Computed values

When a complex of a scandium dopant on a gallium site and a boron dopant on a gallium site (Sc_{Ga}–B_{Ga}) in wurtzite GaN [P6_3mc, #186] (charge +1, spin 1/2, about Cs symmetry, nucleus: Ga with 4 N at 1.92 to 1.96 Å, 1.96 Å from the atom with the most spin) is calculated with PBEsol on HSE06 geometries (remark: the isotropic part lacks core polarization), the ⁶⁹Ga isotropic hyperfine coupling is -76.2 MHz and the b(⁶⁹Ga) (axial hf term, A∥ = a + 2b) is 3.06 MHz.